DFT results

[transition-state theory on r2SCAN+rVV10] bare molybdenum(110), reaction [C4H9S]* + MoO2Br2 → Br* + [C4H9S]MoO2Br* at a full inhibitor layer of butanethiol (bound by BuSH → C4H9S* + ½ H2; 5.9 per nm²), 1.54 nm² supercell, gas pressure 10 Pa (remark: not checked against measurements; from a constrained structure, not a true saddle; the adsorbed precursor is ionized, so this holds only at about one per cell; the top may be a constrained point on the way into the layer; with estimated vibrations): log10 of the prefactor of the reaction from the adsorbed state in s⁻¹ (400 °C) = 12.4, log10 of the rate constant of the reaction from the adsorbed state in s⁻¹ (400 °C) = -1.9
[transition-state theory on r2SCAN+rVV10] clean TiN(100), reaction Mo(CO)6 → Mo(CO)5* + CO* at a full inhibitor layer of butanethiol (bound by BuSH → C4H9S* + ½ H2; 5.6 per nm²), less one molecule per cell,, 1.78 nm² supercell, gas pressure 10 Pa (remark: not checked against measurements; a structure isn't fully relaxed; from a constrained structure, not a true saddle; the reference layer relaxed to a lower form; with estimated vibrations): log10 of the prefactor of the reaction from the adsorbed state in s⁻¹ (250 °C) = 10.6, log10 of the rate constant of the reaction from the adsorbed state in s⁻¹ (250 °C) = -14.0
[transition-state theory on r2SCAN+rVV10] bare copper(111), reaction Si2Cl6 → Si2Cl5* + Cl* at a full inhibitor layer of aniline (bound by aniline → C6H6N* + ½ H2; 5.4 per nm²), less one molecule per cell,, 1.48 nm² supercell, gas pressure 10 Pa (remark: not checked against measurements; an unconfirmed saddle; the inhibitors move aside, over an unknown barrier; with estimated vibrations): log10 of the prefactor of the reaction from the adsorbed state in s⁻¹ (400 °C) = 13.0, log10 of the rate constant of the reaction from the adsorbed state in s⁻¹ (400 °C) = -4.1
[transition-state theory on r2SCAN+rVV10] bare tungsten(110), reaction [C4H9S]* + Mo(MeCp)(CO)2(NO) → MeCp* + [C4H9S]Mo(CO)2(NO) (Mo(MeCp)(CO)2(NO) = dicarbonyl(methylcyclopentadienyl)(nitrosyl)molybdenum) at a full inhibitor layer of butanethiol (bound by BuSH → C4H9S* + ½ H2; 6.1 per nm²), less one molecule per cell,, 1.48 nm² supercell, gas pressure 10 Pa (remark: not checked against measurements; from a constrained structure, not a true saddle; the reference layer relaxed to a lower form; with estimated vibrations): log10 of the prefactor of the reaction from the adsorbed state in s⁻¹ (250 °C) = 8.9, log10 of the rate constant of the reaction from the adsorbed state in s⁻¹ (250 °C) = -18.7
[transition-state theory on r2SCAN+rVV10] bare ruthenium(0001), reaction SiH2(NEt2)2 → SiH(NEt2)2* + H* (SiH2(NEt2)2 = bis(diethylamino)silane) at a full inhibitor layer of butanethiol (bound by BuSH → C4H9S* + ½ H2; 5.7 per nm²), 1.57 nm² supercell, gas pressure 10 Pa (remark: not checked against measurements; a surface atom is drawn up, over an unknown barrier; from a constrained structure, not a true saddle; the inhibitors move aside, over an unknown barrier; with estimated vibrations): log10 of the prefactor of the reaction from the adsorbed state in s⁻¹ (250 °C) = 11.4, log10 of the rate constant of the reaction from the adsorbed state in s⁻¹ (250 °C) = -45.2
[transition-state theory on r2SCAN+rVV10] α-cristobalite SiO2(101) slab terminated with OCH3 at 4.9 groups/nm², reaction SiMe3(NMe2) → SiMe3* + NMe2* (opening one of the surface's Si-O bonds; SiMe3(NMe2) = (dimethylamino)trimethylsilane), 1.63 nm² supercell, gas pressure 10 Pa (remark: this method missed its lab check on sticking probabilities; a higher saddle may lie on the way; a lower, reacted state exists; an unconfirmed saddle; from a constrained structure, not a true saddle; with estimated vibrations): log10 of the prefactor of the reaction from the adsorbed state in s⁻¹ (250 °C) = 8.4, log10 of the rate constant of the reaction from the adsorbed state in s⁻¹ (250 °C) = -20.4
[transition-state theory on r2SCAN+rVV10] aminated (001) facet of monoclinic HfO2 with bridge sites occupied by NH2 at 3.8 groups/nm² and OH at 3.8 groups/nm², reaction O-H* + SiMe3(NMe2) → O-SiMe3* + HNMe2 (SiMe3(NMe2) = (dimethylamino)trimethylsilane), 1.06 nm² supercell, gas pressure 10 Pa (remark: this method missed its lab check on sticking probabilities; an approximate top, which may be no true saddle; the slab has a lower form; with estimated vibrations): log10 of the prefactor of the reaction from the adsorbed state in s⁻¹ (250 °C) = 10.1, log10 of the rate constant of the reaction from the adsorbed state in s⁻¹ (250 °C) = -8.8